{"formula": "FePd6Zn2", "sg": "P42/mnm, no. 136", "xc": "r2SCAN+SOC", "orbital moments (spins along c, Fe) [μB]": 0.047, "orbital moments (spins along a, Fe) [μB]": 0.043}
{"formula": "ScCoRhSn", "sg": "F-43m", "xc": "r2SCAN+SOC", "orbital moments (spins along c, Rh) [μB]": 0.017}